orthorhombic Zr$_{3}$C$_{2}$N [#71] by DFT-PBE → electronic DOS in a window of about ±0.4 eV centered on the Fermi energy 0.212 states/eV per atom, direction-averaged ω$_{p}$ 5.275 eV, ρ$_{0λ}$ averaged over transport directions 14.18 10⁻¹⁶ Ω m², E$_{mix}$ (ref. ZrN and ZrC, both Fm$\bar{3}$m) -48.39 meV/atom
B2NAs [C2/m], C substituting for N, 12.5% C by PBEsol+D3(BJ) → electronic DOS in a window of about ±0.4 eV centered on the Fermi energy 0.155 states/eV per atom
tetragonal Cu$_{2}$TlTe$_{2}$ [#139] by DFT-PBE → electronic DOS in a window of about ±0.4 eV centered on the Fermi energy 0.349 states/eV per atom
tetragonal HfTi$_{5}$Cr$_{2}$N$_{8}$ [#139] by vdW-DF2 (remark: not the ground state) → electronic DOS in a window of about ±0.4 eV centered on the Fermi energy 0.441 states/eV per atom, DOS spin polarization near E$_{F}$ 0.63 %, largest local spin magnetic moment μ$_{spin}$ 2.435 μ_B
cubic La$_{4}$Ag$_{8}$MgIn$_{3}$ [#221] by DFT-PBE → electronic DOS in a window of about ±0.4 eV centered on the Fermi energy 0.554 states/eV per atom, largest normal-mode wavenumber at the simulation cell's Brillouin-zone center 175.6 1/cm
hexagonal Fe$_{6}$PtNi [#187] by revTPSS → electronic DOS in a window of about ±0.4 eV centered on the Fermi energy 1.044 states/eV per atom, DOS spin polarization near E$_{F}$ -67.96 %, largest local spin magnetic moment μ$_{spin}$ 2.747 μ_B
MgY2Ge2 [P4/mbm], Lu substituting for Y, 1 in 12 by DFT-PBEsol → electronic DOS in a window of about ±0.4 eV centered on the Fermi energy 0.319 states/eV per atom
WMo3N4 [P-6m2], neutral N interstitial, 32-atom cell by DFT-r2SCAN → electronic DOS in a window of about ±0.4 eV centered on the Fermi energy 0.349 states/eV per atom